rearranged form of fluorinated β-Ga2O3(010), with terminal F and bridging F, recoil ejection of F from the surface, outermost F held by 1 F-Ga bond to the surface, knocked at 25° to the outward normal with a random open azimuth, 6.078 eV recoil, single trajectory, 1.37 nm² slab cell, 0 K by r²SCAN molecular dynamics => height gained by the fluorine atom after 8.54 fs 0.56 Å, height gained by the fluorine atom after 17.94 fs 1.00 Å, height gained by the fluorine atom after 35.38 fs 1.55 Å, height gained by the fluorine atom after 58.34 fs 2.05 Å
OH-terminated amorphous HfO2 (6.7 OH nm⁻²), W atom (bonded to 6 Cl, and to O of the surface) of intact adsorbed WCl6, 0.84 nm⁻² coverage by r²SCAN+rVV10 (remark: one small patch, and a learned potential made the glass; at best metastable, as a reacted form is lower; a bond of the surface opens) => shortest W–Cl bond 2.31 Å, max. W-Cl bond distance 2.53 Å, W–O(surf) bond length 1.78 Å, height h above the top non-H atom of the adsorbate-free slab 0.5 Å
cubic Y2O3 (Ia-3), point defect Ti_Y, Y site type: 6 × O at mean 2.28 Å, spin polarization 0 μB at q = +1 and 1 μB at q = 0 by DD-r²SCAN => (+/0) donor level above the valence band 4.16 eV, donor ionization energy (+/0) 2.66 eV
Cu (Fm-3m), Si-Ti pair (Si on Cu's site and Ti on Cu's site), 108-site supercell by r2SCAN (remark: not checked against measurements; only an order of magnitude, with no vibrational entropy) => log10 of the equilibrium association constant K = [XY]/([X][Y]) in dilute solution at 100 °C (pair and free-solute concentrations per host atom) 2.3, log10 of the equilibrium association constant K = [XY]/([X][Y]) in dilute solution at 400 °C (pair and free-solute concentrations per host atom) 1.9
a-InGaZnO (In:Ga:Zn = 10:1:1), In atom (neighbours O at 2.13, 2.17, 2.27 and 2.34 Å; H at 1.84 and 1.87 Å; nearest metal In at 2.96 Å; 1.81 Å from the defect) at an O vacancy holding two H (charge 0; as two H on metals; the missing O was bonded to 2 In and 1 Ga; nearest metals In at 1.8 Å, In at 2.1 Å, Ga at 2.9 Å, In at 3.2 Å and In at 3.5 Å) by r²SCAN ΔSCF (remark: not checked against measurements; a learned potential made the glass) => E_B(In 3d) − ⟨E_B(In 3d, defect-free film)⟩ 0.07 eV
the reaction CO2* → CO* + O* on Ir(211) precovered with 7.3 CO per nm², 1.09 nm² cell by RPBE//rev-vdW-DF2 (remark: not checked against measurements; the layer rearranges into a lower form than its reference; the layer rearranges into a higher form than its reference, and a lower one may exist; the layer has a lower arrangement that the search missed) => reaction energy with each species adsorbed separately -0.82 eV
a-InGaZnO (In:Ga:Zn = 1:3:2), H atom (neighbours Ga at 1.69 Å (which has 3 O), Ga at 1.73 Å (3 O); nearest O at 2.63 and 2.64 Å) at an O vacancy holding one H (charge 0; as H on metal; the missing O was bonded to 1 In and 2 Ga; nearest metals Ga at 1.8 Å, Ga at 2.0 Å, In at 2.4 Å, Zn at 3.3 Å and In at 3.6 Å) by HSE06 on r²SCAN geometries (remark: a learned potential made the glass; this form is never the stable one in HSE06) => s contribution to the local spin moment in the PAW sphere 0.004 electrons
indium zinc oxide (amorphous, 2 In per 1 Zn), In atom (bonded to 6 O; 3.21 Å from the defect) at interstitial H (charge -1; as H on metal; nearest metals In at 1.9 Å, In at 2.0 Å, Zn at 2.9 Å, In at 3.1 Å and In at 3.1 Å) by r2SCAN (remark: not checked against measurements; a learned potential made the glass; usually not the lowest form at this charge; without the cell's charged background, about 0.2 eV higher per unit of positive charge; with the core hole its sign may differ) => initial-state chemical shift of the In 1s binding energy from its mean in the defect-free film 0.08 eV, initial-state ΔBE(In 1s) vs. the same atom without the defect 0.01 eV